Calculated properties

| compound | space group | system | method | remark | result |
|---|---|---|---|---|---|
| elementary step CH3CO* + * → CH3C* + O* on Ir(100) | - | - | RPBE//rev-vdW-DF2 | not checked against measurements | surface reaction energy ΔE, each adsorbate in its own cell -0.12 eV |
| (O2)_i in a-GaZnO (Ga:Zn = 2:1) | - | void-adjacent sites (mean), Fermi energy at the CB minimum, w.r.t. O2 gas | DD-PBE0 | a learned potential made the glass; not checked against measurements, and a related check on crystals missed; without dispersion | formation energy at charge 0 0.70 eV; formation energy at charge -1 -0.85 eV; formation energy at charge -2 -2.26 eV |
| ordered In0.25Al0.75As | P-43m | potassium replacing indium (KIn), alloy with ordered site occupancies | DFT-r2SCAN | - | Bader charge of the K atom in charge state 0 0.73 e; Bader charge of the K atom in charge state -2 0.71 e |
| a-InGaO (In:Ga = 1:1) | - | In atom (bonded to 5 O; 3.53 Å from the defect) at an O vacancy holding two H (charge +2; as one H on metal and a hydroxyl; the missing O was bonded to 3 Ga; nearest metals Ga at 1.9 Å, Ga at 2.0 Å, Ga at 2.4 Å, In at 3.3 Å and Ga at 3.3 Å) | HSE06 on r²SCAN geometries | such values missed their lab check, which had only other elements; a learned potential made the glass; the sign means little, as η is near 1 | ¹¹⁵In NQCC (C_Q) -248 MHz |
| 1L CdCl2 sliding on 1L ZrSe2 in parallel orientation from AbC-AbC to AbC-BcA stacking | - | stacking written from the bottom layer up, anion sites capitalized, lattice mismatch fully accommodated by strain | r²SCAN+rVV10 | not checked against measurements | lattice parameter 3.798 Å; in-plane biaxial strain of the ZrSe2 layer 0.19 %; in-plane biaxial strain of the CdCl2 layer -0.37 %; change in the electrostatic potential offset (upper vacuum plateau minus lower) -40.2 mV; half the magnitude of the change in 2D out-of-plane polarization on switching 0.178 pC/m; E_bind in the AbC AbC stacking 13.71 meV/Å^2 |
| C_O near the a-HfO2/a-InGaZnO4 interface | - | within non-crystalline InGaZnO4, 6.7 Å from interface no. 1 | TASK | one site in one model; the glass itself may hold the carrier; includes a wider rearrangement of the stack; an unsure charge correction; the same calculation in HSE06 missed its lab check | +6/+2 CTL referenced to the VBM of amorphous InGaZnO4 2.13 eV |
| 4H-SiC | P63mc | complex of a silicon-on-carbon antisite and a vacancy on the carbon sublattice (SiC–VC), both on k sites of C, spin moment 1 μB in charge state -1 and 0 μB in charge state -2 | HISS | the same atoms are lower as another defect; it has rearranged away from the named sites | generalized coordinate change ΔQ, charge states -1/-2 6.92 amu^½ Å; largest shift in atomic position between the relaxed -1 and -2 charge states 1.18 Å |
| short-circuited V/o-ZrO2/V heterostructure (polar Pca2_1 phase, all layers (111)-oriented) | - | 6 cation planes, bcc V strained to fit the film, abrupt monodomain, fluorite (cubic) polarization reference, planes counted outward from the interface P points away from | r²SCAN+rVV10 | not checked against measurements; an electrode reconstructed | mean net Bader charge on the cations of cation layer 1 2.49 e; mean net Bader charge on the cations of cation layer 2 2.68 e; mean net Bader charge on the cations of cation layer 3 2.68 e; mean net Bader charge on the cations of cation layer 4 2.68 e; mean net Bader charge on the cations of cation layer 5 2.68 e; mean net Bader charge on the cations of cation layer 6 2.38 e |
| the gas-phase dissociative ionization e⁻ + TaCl4(hfac) → TaCl3(hfac) + Cl⁺ + 2 e⁻ | - | hfac: hexafluoroacetylacetonato | ωB97M-V//ωB97X-D3(BJ) | not checked against measurements | thermochemical reaction threshold ΔE(0 K) 16.33 eV |
| cubic Y2O3 | Ia-3 | copper replacing yttrium (CuY), charge +2, spin 1, on the Y site with 6 O at a mean 2.28 Å, about C1 symmetry, nucleus: O with 1 Cu at 1.90 Å and 3 Y at 2.30 to 2.51 Å, 2.94 Å from the atom with the most spin | DD-PBE0 on HSE06 geometries | a lower, rearranged state exists | a_iso(¹⁷O) -2.77 MHz; anisotropic ¹⁷O hyperfine coupling constant b (A∥ = a + 2b) -2.98 MHz; ¹⁷O NQCC -7.09 MHz; site spin magnetisation (Voronoi-cell integration) 0.032 electrons |
| AlH3(N(CH3)3)* → AlH3* + N(CH3)3* on Ru(0001) precovered with 5.9 Cl per nm² | - | slab area 1.02 × 10⁻¹⁴ cm² per cell | r²SCAN+rVV10//rev-vdW-DF2 | the same calculation in rev-vdW-DF2 missed its lab check on clean surfaces' barriers; the barrier may be too high, as the path starts above the reactants' lowest state | reaction barrier measured from the adsorbed reactant 1.89 eV; transition-state energy referenced to the vapour-phase reactant -2.08 eV; ΔETS relative to the clean surface (gas-phase reference for both) 1.09 eV |
| (101) surface of α-cristobalite SiO2 with a single-silanol density of 4.9 nm⁻² | - | C atom (in C5H12CuNO; bonded to 3 H and C) of the adsorbed product of the step O-H* + Cu(dmap)2 → O-Cu(dmap)* + Hdmap (dmap = 1-dimethylamino-2-propoxo), adsorbed at a surface density of 0.61 × 10¹⁴ per cm² | PBEsol ΔSCF on r²SCAN+rVV10 geometries | its lab check passed, but had no case like this; the product may have lower forms | C 1s BE (vs. E_vac of the adsorbate-free surface, one-point calibration to experiment) 290.93 eV |